DFT results

At the r2SCAN+rVV10 level, the (11-20) surface of TlAgCd2Te3 (space group P63/mmc) shows a surface energy per unit area of 0.3 J/m2.
According to DFT-r2SCAN, the (110) surface of NaOsSiO5 (space group C2/c) has a surface energy per unit area of 1.2 J/m2.
At the DFT-r2SCAN level, a (312)-oriented surface of manganese aluminum germanide (Mn2AlGe) (space group I4/mmm, tetragonal) shows a surface energy per unit area of 1.3 J/m2.
According to r2SCAN+rVV10, a (021)-oriented Ga2Se2S surface (space group Cc, monoclinic) has a surface energy per unit area of 0.6 J/m2.
At the DFT-r2SCAN level, a (101)-oriented Pt8CrO4(SO4)7 surface (space group P-4, tetragonal) (no spin) (remark: may be polar) shows a surface energy per unit area of 0.8 J/m2.
According to DFT-r2SCAN, a (101)-oriented surface of manganese nickel germanide (Mn3Ni4Ge) (space group P4/mmm, tetragonal) has a surface energy per unit area of 1.9 J/m2.
According to DFT-r2SCAN, a (121)-oriented surface of lutetium iron silicide (LuFe4Si2) (space group Pnnm, orthorhombic) has a surface energy per unit area of 2.1 J/m2.
At the DFT-r2SCAN level, a (112)-oriented surface of strontium calcium nickel oxide (SrCaNi2O4) (space group I4/mmm, tetragonal) shows a surface energy per unit area of 1.0 J/m2.